{"compound": "orthorhombic BaSn", "space_group": "Cmcm", "method": "derived from the RPA on formation and cohesion (on PBEsol's orbitals)", "compound formation energy per barium atom in the random phase approximation [eV]": -1.64}
{"compound": "NiTcO3", "space_group": "R3c", "method": "r2SCAN+rVV10", "average volume per atom [Å³/atom]": 10.3}